Relaxed structures from a DFT study of Ge on Mo's site at the ⟨100⟩ edge dislocation in Mo (Im-3m)

They can include metastable forms and reference structures, such as a clean host or a free molecule. Learned potentials proposed many of the starting structures, and made any amorphous part.

The defect in the dipole's cell (GeMo587), relaxed in PBEsol with the first 376 atoms held:
588
Lattice="33.1361 0 0 0.0801 30.9729 2.2131 0 0 8.8525" pbc="T T T"
Mo 2.434 0.115 2.214
Mo 5.752 0.269 2.214
Mo 12.323 0.321 2.215
Mo 9.05 0.395 2.215
Mo 0.67 2.172 2.214
Mo 3.99 2.324 2.214
Mo 14.122 2.3 2.215
Mo 7.349 2.524 2.214
Mo 10.694 2.629 2.215
Mo 19.206 4.133 2.215
Mo 28.83 4.128 2.214
Mo 15.973 4.303 2.215
Mo 32.056 4.253 2.214
Mo 2.166 4.386 2.214
Mo 5.458 4.538 2.214
Mo 12.685 4.525 2.216
Mo 8.857 4.796 2.215
Mo 24.039 6.228 2.215
Mo 20.884 6.273 2.215
Mo 27.196 6.273 2.215
Mo 17.724 6.394 2.215
Mo 30.359 6.372 2.214
Mo 0.39 6.494 2.215
Mo 3.573 6.622 2.215
Mo 11.289 6.626 2.218
Mo 14.548 6.554 2.215
Mo 6.757 6.777 2.215
Mo 19.416 8.543 2.215
Mo 22.511 8.459 2.215
Mo 25.614 8.457 2.215
Mo 28.721 8.528 2.214
Mo 31.82 8.642 2.214
Mo 16.344 8.687 2.215
Mo 1.76 8.773 2.214
Mo 13.34 8.846 2.216
Mo 4.787 8.926 2.214
Mo 7.712 9.121 2.216
Mo 10.466 9.086 2.216
Mo 21.018 10.728 2.215
Mo 24.078 10.677 2.214
Mo 27.144 10.715 2.214
Mo 30.202 10.817 2.214
Mo 17.98 10.856 2.215
Mo 0.104 10.951 2.214
Mo 14.979 11.032 2.215
Mo 3.113 11.105 2.214
Mo 12.019 11.245 2.215
Mo 6.087 11.284 2.215
Mo 9.059 11.44 2.216
Mo 22.566 12.93 2.214
Mo 25.606 12.921 2.214
Mo 19.54 13.039 2.215
Mo 28.644 13.005 2.214
Mo 31.664 13.139 2.214
Mo 16.539 13.212 2.215
Mo 1.531 13.295 2.214
Mo 13.554 13.409 2.215
Mo 4.524 13.46 2.214
Mo 7.526 13.598 2.215
Mo 10.556 13.59 2.215
Mo 30.127 15.33 2.214
Mo 18.055 15.391 2.215
Mo 33.128 15.487 2.214
Mo 2.993 15.645 2.214
Mo 15.066 15.583 2.214
Mo 6.005 15.781 2.215
Mo 9.036 15.83 2.215
Mo 12.066 15.757 2.214
Mo 1.456 17.835 2.215
Mo 13.58 17.935 2.214
Mo 4.477 17.969 2.215
Mo 10.555 18.044 2.214
Mo 7.514 18.054 2.215
Mo 2.918 20.157 2.215
Mo 12.102 20.246 2.214
Mo 5.977 20.26 2.215
Mo 9.043 20.297 2.214
Mo 4.4 22.446 2.214
Mo 7.506 22.517 2.214
Mo 10.61 22.515 2.213
Mo 2.761 24.602 2.214
Mo 5.925 24.702 2.214
Mo 9.081 24.747 2.214
Mo 12.236 24.702 2.214
Mo 4.29 26.847 2.214
Mo 7.504 26.938 2.214
Mo 10.705 26.945 2.214
Mo 2.599 28.945 2.214
Mo 5.874 29.08 2.214
Mo 12.366 29.101 2.214
Mo 9.124 29.161 2.214
Mo 0.778 0.038 4.427
Mo 4.091 0.192 4.427
Mo 13.983 0.196 4.428
Mo 7.407 0.346 4.428
Mo 10.68 0.395 4.428
Mo 32.161 2.1 4.427
Mo 2.322 2.247 4.427
Mo 15.801 2.174 4.428
Mo 5.661 2.414 4.427
Mo 12.339 2.514 4.428
Mo 9 2.595 4.428
Mo 20.811 4.069 4.428
Mo 27.222 4.077 4.428
Mo 17.583 4.215 4.428
Mo 30.44 4.188 4.428
Mo 0.538 4.319 4.428
Mo 14.342 4.405 4.428
Mo 3.791 4.456 4.427
Mo 7.144 4.661 4.428
Mo 10.455 4.899 4.429
Mo 22.459 6.238 4.428
Mo 25.615 6.241 4.428
Mo 19.301 6.326 4.428
Mo 28.774 6.317 4.427
Mo 31.938 6.432 4.428
Mo 16.128 6.475 4.428
Mo 1.97 6.557 4.427
Mo 12.932 6.615 4.43
Mo 5.148 6.69 4.428
Mo 8.415 6.878 4.427
Mo 24.06 8.447 4.428
Mo 20.96 8.493 4.428
Mo 27.167 8.486 4.428
Mo 17.872 8.609 4.428
Mo 30.271 8.582 4.427
Mo 0.225 8.705 4.427
Mo 3.281 8.844 4.428
Mo 14.824 8.769 4.429
Mo 11.86 8.926 4.429
Mo 6.259 9.002 4.428
Mo 9.098 9.301 4.43
Mo 22.546 10.692 4.428
Mo 25.611 10.685 4.427
Mo 19.496 10.786 4.428
Mo 28.675 10.76 4.427
Mo 16.474 10.94 4.428
Mo 31.725 10.88 4.427
Mo 1.613 11.026 4.427
Mo 13.495 11.123 4.428
Mo 4.602 11.191 4.428
Mo 7.555 11.398 4.428
Mo 10.557 11.389 4.429
Mo 24.086 12.912 4.427
Mo 21.05 12.973 4.428
Mo 27.127 12.953 4.427
Mo 18.036 13.118 4.428
Mo 30.156 13.068 4.427
Mo 0.031 13.216 4.427
Mo 15.046 13.31 4.428
Mo 3.028 13.378 4.427
Mo 6.022 13.54 4.428
Mo 12.062 13.508 4.428
Mo 9.043 13.622 4.428
Mo 31.628 15.407 4.428
Mo 16.56 15.487 4.427
Mo 1.492 15.567 4.427
Mo 4.498 15.715 4.428
Mo 13.567 15.676 4.427
Mo 7.518 15.821 4.428
Mo 10.553 15.811 4.428
Mo 33.089 17.759 4.428
Mo 2.965 17.906 4.428
Mo 15.084 17.856 4.427
Mo 5.994 18.022 4.428
Mo 12.071 18.002 4.427
Mo 9.035 18.062 4.428
Mo 1.396 20.094 4.428
Mo 4.446 20.214 4.428
Mo 13.624 20.189 4.427
Mo 7.51 20.289 4.427
Mo 10.575 20.283 4.427
Mo 2.85 22.392 4.428
Mo 5.954 22.488 4.427
Mo 9.06 22.527 4.427
Mo 12.161 22.481 4.427
Mo 4.346 24.657 4.427
Mo 7.506 24.734 4.427
Mo 10.661 24.736 4.427
Mo 2.68 26.786 4.427
Mo 5.898 26.898 4.427
Mo 12.31 26.905 4.427
Mo 9.107 26.956 4.427
Mo 0.96 28.874 4.427
Mo 4.24 29.016 4.427
Mo 14.005 29.014 4.428
Mo 7.503 29.132 4.427
Mo 10.745 29.151 4.428
Mo 2.434 0.115 6.641
Mo 5.753 0.269 6.64
Mo 12.323 0.321 6.641
Mo 9.05 0.395 6.641
Mo 0.67 2.172 6.641
Mo 3.99 2.324 6.64
Mo 14.122 2.3 6.641
Mo 7.349 2.524 6.641
Mo 10.694 2.629 6.641
Mo 19.206 4.133 6.641
Mo 28.83 4.128 6.641
Mo 15.973 4.303 6.641
Mo 32.056 4.253 6.641
Mo 2.166 4.386 6.641
Mo 5.458 4.538 6.64
Mo 12.685 4.525 6.642
Mo 8.857 4.797 6.641
Mo 24.039 6.228 6.641
Mo 20.884 6.273 6.641
Mo 27.196 6.273 6.641
Mo 17.724 6.394 6.641
Mo 30.359 6.372 6.64
Mo 0.39 6.494 6.641
Mo 3.573 6.622 6.641
Mo 11.289 6.626 6.643
Mo 14.548 6.554 6.642
Mo 6.757 6.777 6.641
Mo 19.416 8.543 6.641
Mo 22.511 8.459 6.641
Mo 25.614 8.457 6.641
Mo 28.721 8.528 6.641
Mo 31.82 8.642 6.64
Mo 16.344 8.687 6.642
Mo 1.76 8.773 6.64
Mo 13.34 8.846 6.643
Mo 4.787 8.926 6.641
Mo 7.712 9.121 6.642
Mo 10.466 9.086 6.643
Mo 21.018 10.728 6.641
Mo 24.078 10.677 6.641
Mo 27.144 10.715 6.64
Mo 30.202 10.817 6.64
Mo 17.98 10.856 6.641
Mo 0.104 10.951 6.64
Mo 14.979 11.032 6.641
Mo 3.113 11.105 6.64
Mo 12.019 11.245 6.641
Mo 6.087 11.284 6.641
Mo 9.059 11.44 6.642
Mo 22.566 12.93 6.641
Mo 25.606 12.921 6.64
Mo 19.54 13.039 6.641
Mo 28.644 13.005 6.64
Mo 31.664 13.139 6.64
Mo 16.539 13.212 6.641
Mo 1.531 13.295 6.64
Mo 13.554 13.409 6.641
Mo 4.524 13.46 6.64
Mo 7.526 13.598 6.641
Mo 10.556 13.59 6.641
Mo 30.127 15.33 6.64
Mo 18.055 15.391 6.641
Mo 33.128 15.487 6.64
Mo 2.993 15.645 6.641
Mo 15.066 15.583 6.64
Mo 6.005 15.781 6.641
Mo 9.036 15.83 6.641
Mo 12.066 15.757 6.641
Mo 1.456 17.835 6.641
Mo 13.58 17.935 6.64
Mo 4.477 17.969 6.641
Mo 10.555 18.044 6.64
Mo 7.514 18.054 6.641
Mo 2.918 20.157 6.641
Mo 12.102 20.246 6.64
Mo 5.977 20.26 6.641
Mo 9.043 20.297 6.64
Mo 4.4 22.446 6.641
Mo 7.506 22.517 6.64
Mo 10.61 22.515 6.64
Mo 2.761 24.602 6.641
Mo 5.925 24.702 6.64
Mo 9.081 24.747 6.64
Mo 12.236 24.702 6.64
Mo 4.29 26.847 6.64
Mo 7.504 26.938 6.64
Mo 10.705 26.945 6.64
Mo 2.599 28.945 6.64
Mo 5.874 29.08 6.64
Mo 12.366 29.101 6.641
Mo 9.124 29.161 6.64
Mo 0.778 0.038 8.854
Mo 4.091 0.192 8.854
Mo 13.983 0.196 8.854
Mo 7.407 0.346 8.854
Mo 10.68 0.395 8.855
Mo 32.161 2.1 8.854
Mo 2.322 2.247 8.854
Mo 15.801 2.174 8.855
Mo 5.661 2.414 8.854
Mo 12.339 2.514 8.855
Mo 9 2.595 8.855
Mo 20.811 4.069 8.854
Mo 27.222 4.077 8.854
Mo 17.583 4.215 8.854
Mo 30.44 4.188 8.854
Mo 0.538 4.319 8.854
Mo 14.341 4.405 8.855
Mo 3.791 4.456 8.854
Mo 7.144 4.661 8.855
Mo 10.456 4.897 8.856
Mo 22.459 6.238 8.855
Mo 25.615 6.241 8.855
Mo 19.301 6.326 8.855
Mo 28.774 6.317 8.854
Mo 31.938 6.432 8.855
Mo 16.128 6.475 8.855
Mo 1.97 6.557 8.854
Mo 12.932 6.615 8.857
Mo 5.148 6.69 8.855
Mo 8.415 6.878 8.854
Mo 24.06 8.447 8.855
Mo 20.96 8.493 8.855
Mo 27.167 8.486 8.854
Mo 17.872 8.609 8.855
Mo 30.271 8.582 8.854
Mo 0.225 8.705 8.854
Mo 3.281 8.844 8.854
Mo 14.824 8.769 8.856
Mo 11.86 8.926 8.856
Mo 6.259 9.002 8.855
Mo 9.098 9.301 8.856
Mo 22.546 10.692 8.854
Mo 25.611 10.685 8.854
Mo 19.496 10.786 8.855
Mo 28.675 10.76 8.854
Mo 16.474 10.94 8.855
Mo 31.725 10.88 8.854
Mo 1.613 11.026 8.854
Mo 13.495 11.123 8.855
Mo 4.602 11.192 8.854
Mo 7.555 11.398 8.854
Mo 10.557 11.389 8.855
Mo 24.086 12.912 8.854
Mo 21.05 12.973 8.854
Mo 27.127 12.953 8.854
Mo 18.036 13.118 8.855
Mo 30.156 13.068 8.854
Mo 0.031 13.216 8.854
Mo 15.046 13.31 8.855
Mo 3.028 13.378 8.854
Mo 6.022 13.54 8.855
Mo 12.062 13.508 8.855
Mo 9.043 13.622 8.855
Mo 31.628 15.407 8.854
Mo 16.56 15.487 8.854
Mo 1.492 15.567 8.854
Mo 4.498 15.715 8.855
Mo 13.567 15.676 8.854
Mo 7.518 15.821 8.855
Mo 10.553 15.811 8.854
Mo 33.089 17.759 8.855
Mo 2.965 17.906 8.854
Mo 15.084 17.856 8.854
Mo 5.994 18.022 8.855
Mo 12.071 18.002 8.854
Mo 9.035 18.062 8.854
Mo 1.396 20.094 8.855
Mo 4.446 20.214 8.854
Mo 13.624 20.189 8.854
Mo 7.51 20.289 8.854
Mo 10.575 20.283 8.854
Mo 2.85 22.392 8.854
Mo 5.954 22.488 8.854
Mo 9.06 22.527 8.854
Mo 12.161 22.481 8.854
Mo 4.346 24.657 8.854
Mo 7.506 24.734 8.854
Mo 10.661 24.736 8.853
Mo 2.68 26.786 8.854
Mo 5.898 26.898 8.854
Mo 12.31 26.905 8.854
Mo 9.107 26.956 8.854
Mo 0.96 28.874 8.854
Mo 4.24 29.016 8.854
Mo 14.005 29.014 8.854
Mo 7.503 29.132 8.854
Mo 10.745 29.151 8.854
Mo 15.675 0.061 2.215
Mo 24.002 1.823 2.215
Mo 20.754 1.89 2.214
Mo 27.248 1.888 2.215
Mo 30.519 2.024 2.215
Mo 17.466 2.066 2.215
Mo 22.419 4.035 2.215
Mo 25.621 4.037 2.215
Mo 24.085 15.144 2.212
Mo 21.057 15.218 2.212
Mo 27.115 15.194 2.211
Mo 22.568 17.387 2.209
Mo 25.595 17.375 2.212
Mo 28.599 17.509 2.213
Mo 19.567 17.557 2.213
Mo 31.592 17.677 2.215
Mo 16.58 17.761 2.214
Mo 24.072 19.545 2.202
Mo 21.103 19.709 2.21
Mo 27.044 19.677 2.217
Mo 18.141 19.935 2.213
Mo 30.013 19.863 2.214
Mo 33.018 20.024 2.216
Mo 15.14 20.118 2.214
Mo 22.664 21.834 2.2
Mo 25.447 21.816 2.23
Mo 28.347 22.046 2.217
Mo 19.786 22.109 2.213
Mo 31.363 22.201 2.216
Mo 1.302 22.334 2.215
Mo 16.778 22.286 2.213
Mo 13.707 22.432 2.214
Mo 26.332 24.188 2.179
Mo 21.813 24.251 2.219
Mo 29.548 24.346 2.211
Mo 18.58 24.413 2.212
Mo 32.727 24.481 2.216
Mo 15.404 24.581 2.214
Mo 24.107 26.182 2.212
Mo 20.488 26.428 2.227
Mo 27.637 26.405 2.214
Mo 30.941 26.584 2.214
Mo 1.059 26.722 2.214
Mo 17.174 26.667 2.216
Mo 13.923 26.841 2.214
Mo 22.412 28.404 2.231
Mo 25.737 28.422 2.21
Mo 29.108 28.634 2.216
Mo 19.019 28.676 2.216
Mo 32.44 28.798 2.214
Mo 15.66 28.906 2.215
Mo 24.073 30.594 2.218
Mo 20.79 30.687 2.22
Mo 27.357 30.688 2.213
Mo 17.441 30.912 2.215
Mo 30.676 30.851 2.215
Mo 22.38 1.837 4.428
Mo 25.622 1.84 4.428
Mo 19.112 1.97 4.425
Mo 28.879 1.953 4.427
Mo 24.017 4.022 4.428
Mo 22.568 15.164 4.427
Mo 25.603 15.153 4.426
Mo 19.554 15.294 4.428
Mo 28.623 15.255 4.427
Mo 24.08 17.353 4.426
Mo 27.101 17.428 4.426
Mo 21.06 17.46 4.426
Mo 30.095 17.593 4.428
Mo 18.075 17.66 4.427
Mo 22.575 19.573 4.424
Mo 25.566 19.567 4.425
Mo 19.628 19.833 4.426
Mo 28.525 19.774 4.427
Mo 31.512 19.947 4.428
Mo 16.645 20.032 4.427
Mo 24.02 21.697 4.423
Mo 21.258 21.993 4.424
Mo 26.861 21.953 4.426
Mo 29.835 22.129 4.428
Mo 18.297 22.196 4.425
Mo 32.893 22.27 4.428
Mo 15.249 22.366 4.426
Mo 24.687 24.122 4.429
Mo 20.201 24.318 4.426
Mo 27.912 24.273 4.428
Mo 31.127 24.418 4.428
Mo 1.175 24.544 4.427
Mo 17.005 24.498 4.427
Mo 13.824 24.65 4.427
Mo 22.535 26.163 4.429
Mo 25.936 26.31 4.429
Mo 29.298 26.503 4.428
Mo 18.823 26.56 4.427
Mo 32.574 26.655 4.428
Mo 15.547 26.758 4.427
Mo 24.092 28.378 4.43
Mo 20.758 28.502 4.428
Mo 27.435 28.539 4.429
Mo 30.782 28.718 4.428
Mo 17.331 28.796 4.427
Mo 22.437 30.613 4.428
Mo 25.713 30.618 4.429
Mo 19.128 30.792 4.427
Mo 29.018 30.77 4.428
Mo 32.337 30.932 4.428
Mo 15.675 0.06 6.641
Mo 24.003 1.823 6.641
Mo 20.753 1.889 6.641
Mo 27.247 1.889 6.641
Mo 30.517 2.023 6.641
Mo 17.467 2.065 6.641
Mo 22.418 4.036 6.641
Mo 25.62 4.037 6.641
Mo 24.085 15.144 6.641
Mo 21.057 15.219 6.641
Mo 27.115 15.194 6.641
Mo 22.568 17.387 6.642
Mo 25.595 17.375 6.64
Mo 28.599 17.508 6.642
Mo 19.567 17.557 6.64
Mo 31.592 17.677 6.641
Mo 16.58 17.761 6.64
Mo 24.072 19.544 6.646
Mo 21.103 19.709 6.641
Mo 27.044 19.676 6.635
Mo 18.141 19.935 6.639
Mo 30.013 19.863 6.641
Mo 33.018 20.024 6.641
Mo 15.14 20.118 6.64
Mo 22.663 21.832 6.647
Mo 25.448 21.815 6.617
Mo 28.348 22.046 6.637
Mo 19.786 22.109 6.637
Mo 31.363 22.201 6.64
Mo 1.301 22.334 6.64
Mo 16.778 22.286 6.64
Mo 13.707 22.432 6.64
Mo 21.813 24.251 6.63
Mo 29.548 24.345 6.644
Mo 18.58 24.413 6.64
Mo 32.727 24.482 6.639
Mo 15.403 24.581 6.639
Mo 20.489 26.427 6.627
Mo 27.637 26.404 6.643
Mo 30.941 26.584 6.641
Mo 1.059 26.722 6.64
Mo 17.174 26.667 6.639
Mo 13.923 26.841 6.641
Mo 22.413 28.403 6.624
Mo 25.735 28.421 6.649
Mo 29.108 28.634 6.641
Mo 19.019 28.677 6.637
Mo 32.44 28.798 6.641
Mo 15.66 28.907 6.64
Mo 24.073 30.594 6.64
Mo 20.79 30.687 6.635
Mo 27.356 30.687 6.644
Mo 17.441 30.912 6.64
Mo 30.676 30.852 6.641
Mo 26.33 24.187 6.677
Mo 24.105 26.179 6.651
Mo 24.091 21.877 8.849
Mo 22.38 1.837 8.853
Mo 25.622 1.84 8.854
Mo 19.112 1.97 8.856
Mo 28.88 1.953 8.855
Mo 24.017 4.022 8.854
Mo 22.568 15.166 8.853
Mo 25.603 15.155 8.853
Mo 19.554 15.295 8.854
Mo 28.624 15.255 8.853
Mo 24.08 17.359 8.852
Mo 27.099 17.44 8.853
Mo 21.064 17.47 8.852
Mo 30.094 17.594 8.854
Mo 18.074 17.661 8.853
Mo 22.596 19.618 8.851
Mo 25.556 19.593 8.851
Mo 19.633 19.838 8.852
Mo 28.521 19.782 8.853
Mo 31.511 19.947 8.854
Mo 16.648 20.032 8.853
Mo 26.89 21.945 8.852
Mo 21.267 21.995 8.85
Mo 29.855 22.118 8.854
Mo 18.295 22.193 8.852
Mo 32.899 22.27 8.854
Mo 15.248 22.367 8.853
Mo 20.183 24.311 8.852
Mo 27.984 24.261 8.854
Ge 24.016 24.401 8.87
Mo 31.142 24.414 8.854
Mo 1.178 24.544 8.853
Mo 17.008 24.5 8.853
Mo 13.825 24.65 8.853
Mo 22.218 26.312 8.852
Mo 25.936 26.273 8.853
Mo 29.304 26.51 8.854
Mo 18.835 26.564 8.852
Mo 32.573 26.654 8.854
Mo 15.552 26.758 8.853
Mo 24.068 28.402 8.856
Mo 20.708 28.548 8.853
Mo 27.43 28.531 8.855
Mo 30.782 28.722 8.854
Mo 17.333 28.796 8.854
Mo 22.437 30.61 8.854
Mo 25.71 30.616 8.854
Mo 19.122 30.799 8.854
Mo 29.015 30.771 8.854
Mo 32.336 30.931 8.854
